Simulation summary

the reaction Ir(cyclo[CCH2CH2CHCHCH2CH2CH])(MeCp)* → Ir(MeCp)* + cyclo[CCH2CH2CHCHCH2CH2CH]* on Ir(100) by RPBE//rev-vdW-DF2 (remark: this method puts whole depositions too far uphill; an adsorbate's ring lies on the surface, and has nearly left its metal) → reaction energy with each species adsorbed separately -0.82 eV
the reaction H2O* + O* → 2 OH* on Rh(100) by rev-vdW-DF2 (remark: not checked against measurements) → reaction energy with each species adsorbed separately -0.34 eV